When CuZn2AlS4 (I-42m, #121) is calculated with DFT (PBEsol), the electron effective mass is 0.19 m₀.

When AlAsO4 (Cmmm) is calculated with DFT (LDA), the electron effective mass is 0.30 m₀.

We ran revTPSS on Al2SiS (I-42d, #122) and found that its electron effective mass is 0.32 m₀.

We ran r²SCAN+D3(BJ)-ATM on ordered AgGa0.5Al0.5O2 (Pmma, #51) and found that its electron effective mass is 0.43 m₀.

We ran r²SCAN+D3(BJ) on Cu3TaSeS2Te (Cm, #8) (remark: doubtful) and found that its electron effective mass is 1.06 m₀.

When Mg2Zn3O5 (Imm2) is calculated with DFT (PBEsol), the electron effective mass is 0.24 m₀.

When Mg2CdZnO4 (P-42m) is calculated with DFT (r2SCAN), the electron effective mass is 0.27 m₀.

We ran TASK on Zn4Se3Te (Cm) and found that its electron effective mass is 0.17 m₀.

When HgSbO2F (P21/m, #11) is calculated with MS-PBEl, the electron effective mass is 1.03 m₀.

We ran GFN1-xTB (tight binding) on AlB4N5 (R3m, #160) and found that its electron effective mass is 2.46 m₀.

When BiSbSTeSe (Cm) is calculated with DFT (LDA), the electron effective mass is 0.34 m₀.

We ran vdW-DF2 on NaSr2AgCl6 (R3, #146) and found that its electron effective mass is 0.48 m₀.

We ran DFT (r2SCAN) on SrZrSi2O7 (Cmcm, #63) (remark: doubtful) and found that its electron effective mass is 1.78 m₀.

When Na2Mg2PBi (P4mm, #99) is calculated with DFT (r2SCAN), the electron effective mass is 0.17 m₀.

When Pb6S3SeTe2 (C2/m, #12) is calculated with WC (remark: doubtful), the electron effective mass is 0.14 m₀.

When Sr2H4Se3S (Cm, #8) is calculated with HSE06+D3(BJ) (remark: doubtful), the electron effective mass is 0.54 m₀.